First-principles data

According to HSEsol, Li substituting for Pd in L12 TiPd3 (Pm-3m) (1 in 24) has a density of states within about 0.4 eV of the Fermi energy of 0.619 states/eV per atom.